DFT results

Calculations on ThSi2 (space group P6/mmm) with DFT (r2SCAN) yield a magnetic moment of 0.00 μ_B/atom.